Formula & Symmetry & Case & expt. & Theory & Result \\
\hline
NiAs-type barium oxide & P6_3/mmc, #194 & (10-10)-oriented surface, 6.5 Å thick film & BaO (Fm-3m): ionisation energy = 5 eV (photoemission threshold) & hybrid DFT (HSE06) & ionization potential (IP) 2.6 eV \\
BiLa4P2Te & P2/m, #10 & - & - & DFT (r2SCAN) & average volume per atom 31 Å3/atom \\